Simulation summary

Within r2SCAN, a neutral As-on-Sb antisite in Ga4SbAs3 [P-43m] (32-atom cell, from the pure elements) (remark: doubtful: it includes the strain energy of another functional's geometry) is found to have a defect formation enthalpy ΔH$_f$ of -0.43 eV. A neutral missing Ti atom (VTi) in Ba1 Ca1 O6 Ti2 [Amm2, No. 38] (30-atom supercell, elemental reference states) was studied in r2SCAN, where its defect formation enthalpy ΔH$_f$ equals 12.81 eV. Within PBE, a neutral missing Te atom (VTe) (site 3 of 6) in a sheet of Bi1 Sb2 Sc1 Te6 (20-atom supercell, elemental reference states) (remark: doubtful: it includes the strain energy of another functional's geometry) is found to have a defect formation enthalpy ΔH$_f$ of 1.92 eV. A neutral missing N atom (VN) (next to 3 Si) in N8 Si3 Zr3 [R3, No. 146] (28-atom supercell, elemental reference states) was studied in PBE (remark: doubtful: it includes the strain energy of another functional's geometry), where its defect formation enthalpy ΔH$_f$ equals 4.43 eV.